short-circuited TiN(111)/Al0.67Sc0.33N(0001)/TiN(111) capacitor with a wurtzite film and Ti-terminated electrodes, 8 cation planes thick, ordered alloy with zigzag chains of the rarer cation, rock-salt TiN strained to fit the film, abrupt single-domain model, with 1 N added for each outermost cation at its top interface, polarized away from the top interface, planes counted from the interface that the polarization points away from
functional: r2SCAN+rVV10
remark: not checked against measurements; the electrode is strained by up to 5.6%; an electrode reconstructed
polar cation–anion off-centring along the film normal in cation layer 1: 0.48 Å
polar cation–anion off-centring along the film normal in cation layer 2: 0.48 Å
polar cation–anion off-centring along the film normal in cation layer 3: 0.49 Å
polar cation–anion off-centring along the film normal in cation layer 4: 0.49 Å
polar cation–anion off-centring along the film normal in cation layer 5: 0.49 Å
polar cation–anion off-centring along the film normal in cation layer 6: 0.49 Å

wurtzite Al0.67Sc0.33N(0001) film sandwiched between two Mo(110) electrodes under short-circuit boundary conditions, 6 cation planes thick, ordered alloy with zigzag chains of the rarer cation, bcc Mo strained to fit the film, abrupt single-domain model, planes counted from the interface that the polarization points away from
functional: r2SCAN+rVV10
remark: not checked against measurements
polar cation–anion off-centring along the film normal in cation layer 1: 0.55 Å
polar cation–anion off-centring along the film normal in cation layer 2: 0.52 Å
polar cation–anion off-centring along the film normal in cation layer 3: 0.52 Å
polar cation–anion off-centring along the film normal in cation layer 4: 0.53 Å
polar cation–anion off-centring along the film normal in cation layer 5: 0.52 Å
polar cation–anion off-centring along the film normal in cation layer 6: 0.55 Å